Calculated properties

NdNiGe2 [Cmcm] / DFT (r2SCAN) / formation energy per atom -0.79 eV atom⁻¹
4H-Ba0.5Sr0.5MnO3 / r²SCAN+U / compression modulus 137 GPa
monoclinic Bi5CuS8 [C2] / r²SCAN+rVV10 / formation energy per atom -0.42 eV atom⁻¹
BaSb8 [P-1] / DFT (r2SCAN) / shear modulus μ 9 GPa / Young's modulus 24 GPa
double perovskite Sr2AlTaO6 [Fm-3m] / DFT (r2SCAN) / volume per atom 11.8 Å³ per atom
CaTi2SnO6 [Pmc21], (210) surface / r²SCAN+rVV10 / surface energy σ 1.08 J/m²
orthorhombic BaMg2S3 [Immm] / AMSET without the carriers' screening of phonons (r²SCAN's bands fitted to HSE06's, with spin-orbit coupling) / μe (AMSET, 900 K) 6 cm2/V·s / n-type PF_max at 900 K calculated with AMSET 2.4 μW/(cm K²) / thermoelectric power from AMSET for 10¹⁹ electrons/cm³ at 900 K -339 μV/K / ZT at optimal n-type doping (T = 900 K, assumed κL) 0.18 / AMSET electron mobility along the second-best axis at 900 K 6 cm2/V·s / Fröhlich scattering rate for electrons in the pristine material at 900 K 583.9 per ps
monoclinic Sm2Dy3Ge4 [P21/c], (010) face / DFT (r2SCAN) / surface energy σ 1.22 J/m²
Gd2MoO6 [C2/c] / r²SCAN+U with independent particles and r²SCAN+U's gap, at long wavelengths / IPA birefringence Δn(0) in the static limit 0.107 / zero-frequency IPA refractive index n(0) 2.26
triclinic Ba(O2)2 [P-1] / PBE0 / computed direct band gap 3.36 eV / calculated density 3.76 g cm⁻³ / decomposition energy (negative if stable) 57 meV atom⁻¹
rhombohedral ordered Hf0.25Zr0.75N [R-3m], spin-orbit: if heavy / Ziman's formula (on r²SCAN's electron-phonon coupling, with PBEsol's spin-orbit correction) / relative increase in electron-phonon resistivity with temperature at room temperature in r²SCAN (spin-orbit correction included, if any) 0.417 % per K
monoclinic LaN2 [C2/c], (111) face / DFT (r2SCAN) / surface energy σ 0.80 J/m²
orthorhombic Y2Pt8B [Amm2], (140) face / DFT (r2SCAN) / surface energy σ 1.57 J/m²
monoclinic Pb3TiO5 [P21] / HSEsol / computed band gap Eg 3.44 eV
orthorhombic LiAsF6·H2O [Imma] / BSE on r²SCAN / F K-edge linear dichroism 2.96 Mb / Bethe-Salpeter exciton binding energy Eb of the first F 1s absorption peak 4.6 eV
cubic Co4MnS8 [F-43m], temperature: 300 / Boltzmann equation in r²SCAN / ⟨Γ/ω⟩ (phonon BTE, r2SCAN, 300 K) 0.55 % / off-diagonal fraction κOD/κL at room temperature (BTE, r2SCAN) 1.19 %
orthorhombic AcNiZn2 [Pnma] / DFT (r2SCAN) / calculated density 8.34 g cm⁻³ / decomposition energy (negative if stable) 45 meV atom⁻¹ / E_coh per atom 3.07 eV atom⁻¹ / DOS at EF 0.70 per eV per atom
cubic Mn2VAl [Fm-3m] / r²SCAN+DMFT at 600 K with a fixed double counting / T_vis of a 10 nm metal film from DMFT 16 % / Eg from paramagnetic DMFT optics 0.0 eV / optical spectral weight ratio SW_DMFT/SW_band (0.5 eV cutoff) 67 % / DMFT-calculated linear absorption coefficient for 5000 nm light 20.9 per μm / reflectivity at 5000 nm (DMFT) 79 % / solar-weighted absorptance of a smooth, flat surface from dynamical mean-field theory 36.1 %
orthorhombic ordered Ca2Hf0.5Zr0.5O4 [Pbam] / hybrid DFT (HSE06) / computed band gap Eg 5.44 eV
ScHfSn [P4/nmm] / r²SCAN, with independent particles / thin-film extinction coefficient (k) at λ = 365 nm 1.93 / 365 nm refractive index (RI) of the film 2.17
monoclinic SbAs3Te6 [P21/m] / AMSET without the carriers' screening of phonons (r²SCAN's bands fitted to HSE06's, with spin-orbit coupling) / μe (AMSET, 900 K) 19 cm2/V·s / n-type PF_max at 900 K calculated with AMSET 8.2 μW/(cm K²) / thermoelectric power from AMSET for 10¹⁹ electrons/cm³ at 900 K -318 μV/K / ZT at optimal n-type doping (T = 900 K, assumed κL) 0.55 / AMSET electron mobility along the second-best axis at 900 K 11 cm2/V·s / Fröhlich scattering rate for electrons in the pristine material at 900 K 156.1 per ps
monoclinic CuNiV4O12 [C2] / HSE06, on the structure from r²SCAN+U / optical permittivity ε_opt 4.17
K3Ge3N5 [P-1] / DFT (r2SCAN) / formation energy per atom -0.18 eV atom⁻¹
ferroelectric LiNbO3 / an optimally tuned hybrid (PBE-based, with a spin-orbit correction) / computed band gap indirectness (E_dir − Eg) from the optimally tuned hybrid 0.09 eV